First-principles data

Compound; Symmetry; Method; Formation energy [eV per atom]
MgPtTe; F-43m, #216; DFT-r2SCAN; -0.73
Li2BaSe2; P-3m1; DFT-r2SCAN; -1.79